Within PBEsol, Ru3CoAl4(100) surface [I4/mmm] (6.2 Å thin film) is found to have a surface energy σ of 2.52 J/m2.
Mn3Co(100) surface [I4/mmm] (5.2 Å thin film) was studied in PBEsol (remark: doubtful), where its surface energy σ equals 3.39 J/m2.
Within HSE06, the (010) surface plane of lapieite (CuNiSbS3) (11.1 Å thin film) is found to have a surface energy σ of 0.62 J/m2.
Within SevenNet-l3i5 (machine-learned potential), the (001) surface of K2MoO2S2 [C2/c] (12.3 Å film) is found to have a surface energy σ of 0.12 J/m2.
BaSiSe3(001) surface [C2/m] (5.3 Å thin film) was studied in PBEsol, where its surface energy σ equals 0.14 J/m2.
Within r2SCAN, the (010) surface of Au4Cu5Zn [C2/m] (5.8 Å film) is found to have a surface energy σ of 1.33 J/m2.
The (110) surface of Sn2Zr3Se8 [C2/m] (6.7 Å film) was studied in PBEsol, where its surface energy σ equals 0.42 J/m2.
Zr4TiZn5(110) surface [P4/mmm] (6.9 Å thin film) was studied in r2SCAN, where its surface energy σ equals 1.84 J/m2.
Within r2SCAN+rVV10, TiTaWRu(110) surface [P4mm] (17.7 Å thin film) is found to have a surface energy σ of 3.32 J/m2.
The (001) surface of Ni5Al [Pmmn] (9.9 Å film) was studied in PBEsol, where its surface energy σ equals 2.55 J/m2.
Sc3HfC2S2(11-20) surface [P3m1] (6.8 Å thin film) was studied in PET-OMat-S (machine-learned potential), where its surface energy σ equals 1.73 J/m2.
Within PBEsol, the (110) surface of Pd2AgSn [Fm-3m] (9.0 Å film) is found to have a surface energy σ of 1.13 J/m2.